When the O PKA in ZnGaInO4 (layered Ga/Zn-ordered structure (b < a < c), PKA bonded to 1 Ga and 3 In, 182-atom supercell at 0 K, recoil along [-0.05 1 0.05], 39° from aiming at a bonded neighbour, passing 0.5 Å from the O atom 3.3 Å ahead) is calculated with r2SCAN molecular dynamics (remark: this method missed its lab check in oxides; may be off, as a trajectory didn't conserve energy well; may depend on the k-points and the cell's size), the threshold displacement energy (for any lasting damage) is 15.0 eV and the threshold displacement energy (for a Frenkel pair, not necessarily of the struck atom) is 15.0 eV.

When the Mo/o-Hf0.5Zr0.5O2/Mo stack in short circuit ((001)-oriented Pca2_1 film, (110)-oriented metal) (8 cation planes thick, ordered alloy, bcc Mo strained to fit the film, single domain, polarization counted from cubic fluorite, with Sn in place of all the outermost cations at its top interface, polarized toward the top interface) is calculated with LDA on r2SCAN+rVV10 geometries (remark: the same calculation in HSE06 missed its lab check; an interface reacted), the electron barrier (interface that the polarization points away from) is 1.32 eV, the electron barrier (interface that the polarization points toward) is 1.51 eV, the hole barrier (interface that the polarization points away from) is 2.69 eV and the hole barrier (interface that the polarization points toward) is 2.50 eV.

We ran r²SCAN on a Zn atom (bonded to 4 O; 3.51 Å from the defect) at an O vacancy (charge +2; the missing O was bonded to 4 Zn; nearest metals Zn at 1.9 Å, Zn at 2.0 Å, Zn at 2.1 Å, Zn at 2.9 Å and Zn at 3.3 Å) in amorphous InZnO_x (In/Zn = 1/5) (remark: such values missed their lab check; a learned potential made the glass) and found that its quadrupole coupling C_Q of ⁶⁷Zn is 13.9 MHz and its field-gradient asymmetry η is 0.48.

When a C atom (bonded to 3 H, and to Hf of the surface) of intact adsorbed InMe3 on fluorinated m-HfO2(-111) slab with 18.3 F atoms per nm² of surface (adsorbed at a surface density of 0.76 × 10¹⁴ per cm²) is calculated with r2SCAN on r2SCAN+rVV10 geometries (remark: the surface is metastable, as it has a lower form; partly dissociated, with a bond stretched by over 18%; at best metastable, as a reacted form is lower; a bond of the surface opens), the Bader charge of C (ground state) is -0.51 e, the Bader charge of C (with the core hole, counting its charge) is -1.28 e and the adsorbate's gain of Bader electrons with the core hole (which overstates the charge transfer) is 0.27.

When an antimony dopant on a silicon site (Sb_{Si}) in 3C-SiC (q = +1) is calculated with PBEsol (partly with r2SCAN force constants) + T-matrix (remark: not checked against measurements; the defect's scattering is probably a little low; a charged defect's resonance can depend on the cell's size; from a small supercell, whose images affect the defect strongly), the lowest resonant phonon-scattering frequency (sharp or broad, from the scattering phase shifts) is 4.7 THz.

When a Ga atom (neighbours O at 1.84, 1.85, 1.90 and 1.91 Å; nearest metal Ga at 3.07 Å; 3.9 Å from the defect) at an O vacancy holding one H (charge 0; as H on metal; the missing O was bonded to 1 In and 2 Ga; nearest metals Ga at 1.8 Å, Ga at 2.2 Å, In at 2.2 Å, Ga at 2.9 Å and Ga at 3.3 Å) in amorphous InGaO_x (In/Ga = 1/5) is calculated with r²SCAN (remark: a learned potential made the glass; it may ionize in a larger cell; this form is never the stable one in HSE06), the net s spin on the atom (in its PAW sphere) is 0.007 electrons, the net p spin on the atom (in its PAW sphere) is 0.007 electrons and the net d spin on the atom (in its PAW sphere) is 0.007 electrons.

When a (001)-oriented SrMoO3/P4mm-KNbO3/SrMoO3 heterostructure with SrO-terminated electrodes under short-circuit boundary conditions (17 cation planes thick, ending in NbO2, cubic perovskite SrMoO3 strained to fit the film, started as one domain, polarity named as it started, planes counted from the interface that the polarization points away from) is calculated with r2SCAN+rVV10 (remark: not checked against measurements; the film split into two opposed domains, so its polarization and field are only means), the density of states at the Fermi level in cation plane 7 is 0.42 per eV per cation, the density of states at the Fermi level in cation plane 8 is 0.0074 per eV per cation, the density of states at the Fermi level in cation plane 9 is 0.73 per eV per cation, the density of states at the Fermi level in cation plane 10 is 0.011 per eV per cation, the density of states at the Fermi level in cation plane 11 is 0.90 per eV per cation and the density of states at the Fermi level in cation plane 12 is 0.011 per eV per cation.

We ran r2SCAN with HSE06 band edges on a rhodium dopant on a zirconium site (Rh_{Zr}) in ZrHfO4 [#65] (remark: less sure for a partly filled d or f shell; the host's gap may be too narrow) and found that its transition level above valence band (-1/-2) is 3.97 eV, its transition level below conduction band (-1/-2) is 1.32 eV, its transition level above valence band (-2/-3) is 4.32 eV and its transition level below conduction band (-2/-3) is 0.97 eV.

When gold diffusion by exchange with a vacancy in AlTa2C [#194] (on the Al sublattice, in a pair with one Al vacancy) is calculated with r²SCAN (remark: not checked against measurements; activation energies built on it missed their lab check), the migration barrier (within the (001) plane) is 0.63 eV and the top of the highest hop in which the guest moves (above the lowest guest-vacancy pair) is 0.42 eV.

When the gas-phase abstraction Ru(Me-amd)2(CO)2 + CH3 → Ru(CH3NC(CH2)NCH3)(Me-amd)(CO)2 + CH4 (Me-amd: N,N'-dimethylacetamidinate) is calculated with ωB97M-V//ωB97X-D3(BJ) (remark: this method missed its lab check on transition metals' reaction enthalpies), the reaction enthalpy at 298 K is -37.5 kJ/mol, the Gibbs energy of reaction at 100 °C and 1 bar is -34.2 kJ/mol, the Gibbs energy of reaction at 200 °C and 1 bar is -33.6 kJ/mol, the Gibbs energy of reaction at 300 °C and 1 bar is -33.1 kJ/mol and the Gibbs energy of reaction at 400 °C and 1 bar is -32.7 kJ/mol.

We ran r2SCAN-D4//ωB97X-D3(BJ) on the reactant complex of the gas-phase protolysis TiBr4 + CH3SH → Ti(CH3S)Br3 + HBr (singlet) (remark: not checked against measurements) and found that its enthalpy at 298 K relative to the separated reactants is -29.8 kJ/mol.

When the reaction O-GaCl2* + H2O → O-GaCl(OH)* + HCl (co-reactant's ligand exchange; following O-H* + GaCl3 → O-GaCl2* + HCl; the grafted Ga is bonded to one O and one OH of the surface) on (101) face of α-cristobalite (SiO2) bearing 4.9 single silanols (≡Si–OH) per square nanometre (computational cell spanning 1.63 nm^2) is calculated with r2SCAN+rVV10, the length of the new Ga-O bond in the product is 1.80 Å.

When Sr on La's site next to Y on La's site in hexagonal La2O3 [P-3m1] (charge 0, spin 1/2, about C1 symmetry, nucleus: Sr with 7 O at 2.42 to 2.88 Å, part of the defect, 2.72 Å from the atom with the most spin) is calculated with r2SCAN on HSE06 geometries (remark: a lower, rearranged state exists; the isotropic part lacks core polarization), the isotropic ⁸⁷Sr hyperfine coupling a is 7.31 MHz and the axial ⁸⁷Sr hyperfine coupling b (A∥ = a + 2b) is 0.35 MHz.

When SiH(CH3)3 adsorbed on Mo(110) precovered with 2.3 acac per nm² (1.75 nm² cell, acac: acetylacetonate) is calculated with rev-vdW-DF2 (remark: the layer has a lower arrangement that the search missed), the C-Si bond length within the adsorbate is 1.88 Å and the Si-H bond length within the adsorbate is 1.50 Å.

When CH4 adsorbed on Al/Cu-terminated θ-CuAl2(101) is calculated with rev-vdW-DF2, the C-H bond length within the adsorbate is 1.10 Å.

When the reaction Rh(cod)(Cp)* → Rh(cyclo[CH2CH2CHCHCH2CHCHCH])(Cp)* + H* on Rh(211) precovered with 11.2 H per nm² (1.78 nm² cell, cod: 1,5-cyclooctadiene) is calculated with optB88-vdW//rev-vdW-DF2 (remark: the same calculation in rev-vdW-DF2 missed its lab check on clean surfaces' barriers; an adsorbate's ring lies on the surface, and has nearly left its metal; the barrier may be too high, as the path starts above the reactants' lowest state), the activation barrier from the adsorbed reactant is 1.00 eV.

When the Si–O bond-breaking reaction in aqueous H2PO4⁻ etching of strained SiO2, modeled at Si(OH)2-O in the ring cluster Si(OH)2O(SiH2O) (3 added explicit waters, c(etchant) = 1 mol/L, along the associative path) is calculated with B3LYP-D4/C-PCM (remark: this method missed its lab check), the Gibbs energy rise at 25 °C (between the two points that set ωB97M-V's barrier) is 2.0 kJ/mol.

When the Langmuir–Hinshelwood step H2* + F* → HF* + H* on the (0001) surface of Ru precovered with 11.8 F per nm² (periodic surface cell of 1.02 square nanometres) is calculated with harmonic transition-state theory on rev-vdW-DF2 (remark: this method missed its lab check on clean surfaces' barriers; an adsorbed state may be short-lived), the log10 of the backward rate constant in s⁻¹ (300 °C, per site at unit coverages) is -2.5.

When a Ga atom (neighbours O at 1.81, 1.85 and 1.87 Å; H at 1.59 Å; nearest metal In at 3.35 Å; 1.59 Å from the defect) at an O vacancy holding one H (charge -1; as H on metal; the missing O was bonded to 3 Ga; nearest metals Ga at 1.6 Å, Ga at 2.1 Å, Ga at 2.9 Å, In at 3.1 Å and In at 3.4 Å) in amorphous InGaO_x (In/Ga = 1/2) is calculated with LAK on r2SCAN geometries (remark: such values missed their lab check; a learned potential made the glass; metals trap two of the electrons, and in HSE06 such forms are almost never as stable as charge +1; includes a lasting rearrangement of the glass), the quadrupole coupling C_Q of ⁷¹Ga is 18.5 MHz and the field-gradient asymmetry η is 0.52.

When the etch step (*Ge)GeF3 + HF(g) → *GeH + GeF4(g) (HF breaking the last Ge-Ge back bond; once the site has reacted with 2 F2) on Si0.5Ge0.5(100)-(2×1) surface, each dimer atom capped by one F (in-plane supercell area: 1.22 nm2) is calculated with RPBE//r2SCAN+rVV10 (remark: not checked against measurements; one random arrangement of the alloy), the adsorption energy before reaction (negative if bound) is -0.02 eV, the reaction energy (from the separated reactants to the separated products) is -0.38 eV, the reaction energy (from the separated reactants to the adsorbed products, before desorption) is 0.01 eV and the desorption energy of the gaseous product is -0.39 eV.

When the RuAl(110)-supported W_3 cluster (bare support) (unreacted adsorbed state) is calculated with GGA-PBEsol (remark: the same calculation in r2SCAN+rVV10 missed its lab check), the energy of the heaped or upright form less the flat-lying form is 2.38 eV.

We ran r2SCAN+rVV10//rev-vdW-DF2 on the reaction Sc(Me-amd)Cp2* → Sc(CH3NC(CH3)NCH2)Cp2* + H* on Al/Sc-terminated Al3Sc(111) precovered with 2.0 (Cp) per nm² (2.03 nm² cell, Me-amd: N,N'-dimethylacetamidinate) (remark: the same calculation in rev-vdW-DF2 missed its lab check on clean surfaces' barriers; any barrier to entering the layer is left out) and found that its energy of the transition state relative to the gas-phase reactant is 0.17 eV.

When an N atom (bonded to 2 Si at 1.66 to 1.71 Å with an angle of 151°; 2.8 Å from the defect's centre; 1.4 Å into the amorphous Si3N4 from the interface at the N face (000-1) of Al0.25Ga0.75N) at an N dangling bond (backed by two Ga and one Al) (charge -1; 0.7 Å into the Al0.25Ga0.75N from the interface at the N face (000-1) of Al0.25Ga0.75N) in a stack of Si3N4 on the polar planes of Al0.25Ga0.75N is calculated with PBEsol ΔSCF on HSE06 geometries (remark: atoms' shifts narrowly missed their lab check; one small model of the interface; the defect has rebonded away from its first site; includes this model's interface dipole), the core-level N 1s binding-energy shift (relative to the mean line inside the Al0.25Ga0.75N without the defect) is -1.65 eV, the initial-state part of the N 1s shift (relative to the mean line inside the Al0.25Ga0.75N without the defect) is -1.94 eV and the final-state (screening) part of the N 1s shift (relative to the mean line inside the Al0.25Ga0.75N without the defect) is 0.29 eV.

We ran DD-r2SCAN on the vacancy–fluorine complex (V_{In}–F_{O}) in bixbyite In2O3 (In site in a shell of 6 O, mean radius 2.19 Å, charge states +1 and 0 with net moments of 1 μB and 0 μB respectively) (remark: one charge is never the lowest (negative U); such barriers missed their lab check, and real ones can be far lower) and found that its classical capture barrier from the configuration-coordinate curves (electron capture at charge +1) is 0.02 eV and its Marcus capture barrier (electron capture at charge +1) is 0.02 eV.

When crystalline Si3Ge (P-4m2) with 1.9×10²⁰ cm⁻³ of Ga impurities at 1.56% Ge-site occupancy (ordered alloy, periodically repeated neutral dopants, lattice constants fixed at the undoped r2SCAN values, no SOC) is calculated with LAK on r2SCAN geometries (remark: the same calculation in HSE06 missed its lab check), the calculated change in the band gap (undoped host with as many holes in jellium) is 0.004 eV, the optical effective mass (undoped host with as many holes in jellium) is 0.329 m_e and the unscreened plasma energy (undoped host with as many holes in jellium) is 0.889 eV.

When a beryllium interstitial defect (Be_{i}) in Si (charge +1, spin 1/2, about D3d symmetry, nucleus: Si with 4 Si at 2.35 to 2.36 Å, 3.56 Å from the atom with the most spin, mean of 2 alike) is calculated with PBEsol on HSE06 geometries, the net spin on the atom (in its Voronoi cell) is 0.013 electrons.

We ran rev-vdW-DF2 on the band of the symmetric N-C stretch of CH3 bonded to N (one mode per cell) at the reacting site after the step N-Hf(NH2)(NMe2)2* + NH3 → N-Hf(NH2)2(NMe2)* + HNMe2 (earlier: Hf(NMe2)4 binds at N-H and loses NMe2 as HNMe2, then NH3 replaces the grafted group's NMe2 with NH2, releasing HNMe2) on β-Si3N4(0001) with 6.0 NH2/nm² and 6.0 NH/nm² (slab model with a cell area of 1.5 nm²) (remark: such values missed their lab check in r2SCAN+rVV10; the product may have lower forms) and found that its harmonic wavenumber is 948 cm-1.

We ran r2SCAN+rVV10 with HSE06 band edges on a germanium dopant on a tellurium site (Ge_{Te}) in Bi3SbTe6 [#166] (chemically ordered alloy, 6c lattice site, 3-fold coordinated by Bi at an average of 3.07 Å, atoms exchanged with the pure elemental phases) (remark: not checked against measurements) and found that its formation energy with Fermi level in mid gap is 1.70 eV and its most stable charge with Fermi level in mid gap is -2 e.

When NbF5 on NbSi2(10-12) with Si termination and an H precoverage of 9.8 per nm² (periodic surface cell of 1.53 square nanometres) is calculated with RPBE//rev-vdW-DF2 (remark: the same calculation in rev-vdW-DF2 missed its lab check on clean surfaces; it may split as it lands), the adsorption energy (negative if bound) is 0.03 eV.

When a Zn atom (bonded to 3 O and 1 H; to 5 O without the defect; 1.67 Å from the defect) at an O vacancy holding one H (charge -1; as H on metal; the missing O was bonded to 1 In, 2 Ga and 1 Zn; nearest metals Ga at 1.7 Å, Zn at 2.1 Å, In at 2.3 Å, Ga at 2.6 Å and Ga at 3.4 Å) in amorphous InGaZnO_x (In/Ga/Zn molar ratio 1/4/1) is calculated with r²SCAN (remark: not checked against measurements; a learned potential made the glass; metals trap two of the electrons, and in HSE06 such forms are almost never as stable as charge +1; includes a lasting rearrangement of the glass; without the cell's charged background, about 0.2 eV higher per unit of positive charge; with the core hole its sign may differ), the initial-state Zn 1s binding-energy shift (relative to its element's mean in the defect-free film) is 0.45 eV and the initial-state Zn 1s binding-energy shift (relative to the same atom without the defect) is 0.78 eV.

When the reaction As-Se + HCl → As-Cl + H-Se of one molecule with one As-Se bond in amorphous phase of As2Se3 (transition state of the reaction at one 2.42 Å bond chosen for a low-energy saddle point, where the As under attack has 3 Se neighbours and the leaving Se has 2 As, its other bond lying at 105° to this one) is calculated with r2SCAN+rVV10 (remark: a learned potential made the glass; the attacked bond doesn't fully break), the Bader charge of the attacked As is 0.61 e, the Bader charge of the leaving Se is -0.09 e, the Bader charge of the molecule's Cl is -0.62 e and the Bader charge of the transferred H is 0.10 e.

We ran HSE06 on r2SCAN+rVV10 geometries on B3-type GaN with cation-site occupancies of 12.5% Zn and 4.17% W (zero pressure, one Ga40Zn6W2N48 SQS) (remark: not checked against measurements) and found that its energy relative to the wurtzite phase is 9.9 meV per formula unit.